DFT results

formula	space group	system	method	result
Zr2CoGe	P21/m	(001) surface, thickness t = 20.6 Å	GGA-PBEsol	density of states within about 0.2 eV of the Fermi level 0.941 states/eV per atom
LuPb2	I4/mmm	(101) surface, 3.6 Å film	r2SCAN meta-GGA	density of states within about 0.2 eV of the Fermi level 0.587 states/eV per atom
Co4Pt3Pd2Ni	P4/mmm	(110) surface, thickness t = 5.6 Å	GGA-PBEsol	density of states within about 0.2 eV of the Fermi level 1.563 states/eV per atom; spin polarisation near the Fermi level -66.25 %; largest spin moment on one atom 2.099 μB
Ba5Sr4	I4/mmm	-	HISS	density of states within about 0.2 eV of the Fermi level 1.177 states/eV per atom
Zr3CoBi	P21/m	-	MS-B86bl	density of states within about 0.2 eV of the Fermi level 0.828 states/eV per atom
Au5Zn2	C2/c	(110) surface, thickness t = 9.1 Å	v2-sregTM	density of states within about 0.2 eV of the Fermi level 0.306 states/eV per atom
NbCo4Al5	P4/mmm	-	GGA-PBEsol	density of states within about 0.2 eV of the Fermi level 0.522 states/eV per atom; shear modulus (Hill average) 110.1 GPa; Young's modulus (Hill average) 274.9 GPa; elastic constant C11 309.9 GPa; elastic constant C12 115.9 GPa; elastic constant C13 131.7 GPa
Rh2O3(II)-type Fe2O3	Pbcn	(100) surface, 13.8 Å film	GGA-PBEsol	density of states within about 0.2 eV of the Fermi level 0.691 states/eV per atom; spin polarisation near the Fermi level -91.18 %; largest spin moment on one atom 2.367 μB
IrCo2Ni2Al5	P4mm	-	r2SCAN meta-GGA	density of states within about 0.2 eV of the Fermi level 0.301 states/eV per atom; spin polarisation near the Fermi level 22.75 %; largest spin moment on one atom 0.829 μB
Ca4Rh2Zn3	C2/m	-	r2SCAN meta-GGA	density of states within about 0.2 eV of the Fermi level 0.482 states/eV per atom
LaIrGe2Si	I4mm	-	r2SCAN meta-GGA	density of states within about 0.2 eV of the Fermi level 0.306 states/eV per atom
ScInAl	-	(11-20)-cut slab, roughly 14 Å in thickness, outermost Al sites occupied by Cd	optB88-vdW	density of states within about 0.2 eV of the Fermi level 0.613 states/eV per atom